[r²SCAN+rVV10] Na/In co-doped zinc-blende ZnO (4.17% Na and 4.17% In, as fractions of cation sites), cell and ions relaxed to zero stress, single Zn44Na2In2O48 SQS cell: mean net Bader charge of Zn = 1.28 e, mean net Bader charge of In = 1.81 e, mean net Bader charge of Na = 0.85 e, mean net Bader charge of O = -1.28 e
[RPBE on rescaled r²SCAN geometries] yttrium (Y) in #194, cleavage fracture on (01-12) planes, split where the atomic layer spacing is 1.42 Å (remark: not checked against measurements): work of cleavage into two relaxed (1×1) surfaces = 1.886 J m⁻², ideal work of separation W_sep to create two unrelaxed surfaces = 1.971 J m⁻², rigid-block cohesive strength estimated at the separation of maximum traction in r2SCAN = 7.91 GPa
[rev-vdW-DF2] reaction Zr(CH3NCH2)(N(CH3)2)* → Zr(N(CH3)2)* + CH3NCH2* on Al-terminated D023-ZrAl3(110): Zr–N distance in the transition state, breaking bond = 3.49 Å, ν_imag of the transition state (magnitude, slab frozen) = 63 cm⁻¹, transition-state net Bader charge of the adsorbate = -0.58 e, ΔE_ZPE‡ for the forward reaction = -0.03 eV
[r2SCAN] polar orthorhombic (Pca21) HfO2 with S on 1.56% of the anion sites, supercell of Hf32O63S, σ_ij = 0 for all components (remark: not checked against measurements): a-axis lattice constant = 5.264 Å, b-axis lattice constant = 5.049 Å, c = 5.068 Å